Simulation summary

crystal; symmetry; system; theory; remark; local Arrhenius slope at 300 °C, as an activation energy, of the net-transport (not tracer) diffusivity of Li [eV]; log10 of the mass-transport (non-tracer) diffusion coefficient of Li in cm²/s at 100 °C; log10 of the mass-transport (non-tracer) diffusion coefficient of Li in cm²/s at 300 °C; log10 of the mass-transport (non-tracer) diffusion coefficient of Li in cm²/s at 400 °C; D_0 of Li for net transport (not tracer diffusion) [cm²/s]; ΔV* for Li diffusion (net transport, not tracer) [atomic volumes]
LiAl3; Pm-3m; Li-rich by 0.2 at.%; r2SCAN + transition-state theory with r2SCAN vibrations; "this method missed its lab check on diffusion in compounds; a lower path may exist"; 1.82; -24.6; -16.9; -14.5; 0.1; 0.99